Task: estimate the DFT-PBEsol result for the band of the symmetric Ge-H stretch of GeH3 bonded to Si (2 modes per cell) at the reacting site after the step Ge2H6(g) → GeH3* + GeH3* (at the two atoms of one dimer (bare Si and bare Si)) on Si$_{0.25}$Ge$_{0.75}$(001)-2×1:H (termination intact outside the reaction site) (cell area 2.5 nm²) (remark: not checked against measurements; the product may have lower forms; rough, from few k-points).
Answer: total in-plane IR intensity per cell (both components added) 130 km/mol

Task: estimate the r2SCAN+rVV10 result for the band of the bend of OH bonded to two Al (the 2nd highest in wavenumber of 4 such; 2 modes per cell) at the reacting site before the step O-H* + O-MoF5* → (O)2MoF4* + HF (earlier: MoF6 binds at O-H and loses F as HF) on hydroxylated (0001) surface of α-Al$_{2}$O$_{3}$ at a bridging OH coverage of 15.3 nm⁻² (cell area 1.4 nm²) (remark: not checked against measurements).
Answer: IR intensity per cell from the dynamic dipole normal to the surface 27 km/mol

Q: What does DFT-PBEsol give for the band of the skeletal bend at CH bonded to two C (the 2nd highest in wavenumber of 3 such; one mode per cell) at the reacting site after the step O-H* + SiPh(OMe)3 → O-SiPh(OMe)2* + MeOH on amorphous SiO$_{2}$ slab bearing 4.1 OH per square nanometer of surface (cell area 1.5 nm²) (remark: not checked against measurements; one small patch, and a learned potential made the glass; the product may have lower forms)?
A: The IR intensity per cell from the dynamic dipole normal to the surface is 0.3 km/mol.

Task: estimate the DFT-PBEsol result for the band of the symmetric N-H stretch of weakly hydrogen-bonded NH2 bonded to Si (7 modes per cell) at the reacting site before the step N-H* + MoF6 → N-MoF5* + HF on β-Si3N4(0001) with 6.0 NH2 and 6.0 NH per nm² (1.5 nm² cell) (remark: not checked against measurements; rough, from few k-points).
Answer: total in-plane IR intensity per cell (both components added) 1700 km/mol

Q: What does r2SCAN+rVV10 give for the band of the scissor of SiH2 bonded to C and Cl (one mode per cell) at the reacting site after the step SiH2Cl2(g) → SiH2Cl* + Cl* (at the two atoms of one dimer (bare Si and bare C)) on Si(001)-2×1 with all other surface sites capped by H (cell area 2.4 nm²) (remark: not checked against measurements; this method's intensities are noisy on Si and Ge, and weak ones by twofold or more; the product may have lower forms)?
A: The IR intensity per cell from the dynamic dipole normal to the surface is 4.7 km/mol.

Q: What does DFT-PBEsol give for the band of the bend of SiH bonded to three C (mixed with the motion of the slab's own bonds; skeletal bend at C bonded to four Si; the 3rd highest in wavenumber of 3 such; one mode per cell) at the reacting site after the step SiH4(g) → SiH3* + H* (at two bonded surface atoms (bare Si and bare C)) on otherwise hydrogen-terminated 4H-SiC(11$\bar{2}$0) surface (cell area 1.1 nm²) (remark: not checked against measurements; the product may have lower forms; less sure, as it couples to atoms that were held)?
A: The IR intensity per cell from the dynamic dipole normal to the surface is 0.7 km/mol.

Q: What does DFT-PBEsol give for the band of the antisymmetric deformation of CH3 bonded to C (mixed with the scissor of CH2 bonded to C and N; 5 modes per cell) at the reacting site after the step Ge-H* + Hf(NEtMe)4 → Ge-Hf(NEtMe)3* + HNEtMe on Ge(100)-(2×1), with one H on each dimer atom (1.3 nm² cell) (remark: not checked against measurements; the product may have lower forms; rough, from few k-points)?
A: The total in-plane IR intensity per cell (both components added) is 27 km/mol.

Q: What does rev-vdW-DF2 give for the band of the Ga-O stretch of OH bonded to Ga (mixed with the torsion of OH bonded to Ga; motion of the slab's own bonds; 10 modes per cell) on GaN(0001) with OH and H$_{2}$O coadsorbed in a 3:1 ratio and occupying all top-layer Ga sites (cell area 1.0 nm²) (remark: not checked against measurements; the slab has an unscreened polarization field)?
A: The IR intensity per cell from the dynamic dipole normal to the surface is 130 km/mol.

Task: estimate the DFT-PBEsol result for the band of the antisymmetric Al-N stretch of NH bonded to three Al (mixed with the skeletal bend at NH bonded to three Al; skeletal bend at Al bonded to four N; 9 modes per cell) on AlN(10$\bar{1}$0) with all Al on-top sites singly occupied by NH$_{2}$ and all N on-top sites by H (cell area 0.9 nm²) (remark: not checked against measurements; rough, from few k-points).
Answer: total in-plane IR intensity per cell (both components added) 3200 km/mol

Q: What does rev-vdW-DF2 give for the band of the symmetric C-H stretch of CH3 bonded to Si (the lower in wavenumber of 2 such; one mode per cell) at the reacting site after the step O-H* + SiMe2(NMe2)2 → O-SiMe2(NMe2)* + HNMe2 on hydroxylated monoclinic HfO$_{2}$($\bar{1}$11) with terminal and bridging OH densities of 2.3 and 2.3 nm⁻² respectively (cell area 1.3 nm²) (remark: not checked against measurements; the product may have lower forms)?
A: The IR intensity per cell from the dynamic dipole normal to the surface is 1.1 km/mol.

Task: estimate the DFT-PBEsol result for the band of the symmetric C-H stretch of CH3 bonded to C (one mode per cell) at the reacting site after the step EtSH → SEt* + H* (EtSH dissociates at a bond to H) on pristine Ru(0001) (cell area 1.0 nm²) (remark: not checked against measurements; the product may have lower forms).
Answer: IR intensity per cell from the dynamic dipole normal to the surface 3.6 km/mol

Task: estimate the rev-vdW-DF2 result for the band of the in-plane vibration of H bonded to three Mo (the higher in wavenumber of 2 such; one mode per cell) at the reacting site before the step Cl* + H* → HCl (earlier: HCl dissociates at a bond to H) on pristine Mo(110) (cell area 1.1 nm²) (remark: not checked against measurements).
Answer: IR intensity per cell from the dynamic dipole normal to the surface 0.2 km/mol

Task: estimate the DFT-PBEsol result for the band of the bend of OH bonded to Ta (the 2nd highest in wavenumber of 3 such; 2 modes per cell) on amorphous Ta$_{2}$O$_{5}$ slab bearing 4.7 OH per square nanometer of surface (cell area 1.3 nm²) (remark: not checked against measurements; one small patch, and a learned potential made the glass).
Answer: IR intensity per cell from the dynamic dipole normal to the surface 71 km/mol

Task: estimate the rev-vdW-DF2 result for the band of the up-and-down vibration of H bonded to three Co (one mode per cell) at the reacting site after the step EtSH → SEt* + H* (EtSH dissociates at a bond to H) on bare Co(0001) (0.8 nm² cell) (remark: not checked against measurements; the product may have lower forms).
Answer: IR intensity per cell from the dynamic dipole normal to the surface 0.0 km/mol

Task: estimate the rev-vdW-DF2 result for the band of the O-H stretch of hydrogen-bonded OH bonded to two Sn (6 modes per cell) on hydroxylated rutile SnO2(110), with 4.7 terminal OH and 4.7 bridging OH per nm² (cell area 1.3 nm²) (remark: not checked against measurements).
Answer: IR intensity per cell from the dynamic dipole normal to the surface 250 km/mol